Si: silicon with 1 B added and 4 Si removed, in charge state −2, structure 2a864a was studied in PBEsol, where its E − E_start equals -0.55 eV.